First-principles data

According to DFT-PBEsol, a neutral Rh vacancy (next to 10 Pt and 2 Rh) in Pt5Rh3 in I4/mmm (32-atom cell) has an average outward displacement of the defect's nearest neighbors of -0.039 Å and a maximum change in position of a host atom of 0.053 Å. According to DFT-PBEsol, a neutral Al vacancy defect (Vac_Al) (site 2 of 2) in hexagonal tungsten bronze-type aluminum fluoride (24-atom supercell) has an average outward displacement of the defect's nearest neighbors of -0.026 Å and a maximum change in position of a host atom of 0.396 Å.